- interstitial O in amorphous In-Ga-Zn oxide (In:Ga:Zn = 1:2:1), mean over sites: HSE06 (relaxed in HSE06) + transition-state theory with r2SCAN prefactors (remark: a learned potential made the glass; not checked against measurements; it may sooner change its charge at most sites; a lower hop is often missed) log10 of the lowest-barrier hop rate per second, charge 0, O-O bond passing to another pair of O, at 100 °C -7.6, log10 of the lowest-barrier hop rate per second, charge 0, O-O bond passing to another pair of O, at 250 °C -1.7, log10 of the lowest-barrier hop rate per second, charge 0, O-O bond passing to another pair of O, at 400 °C 1.6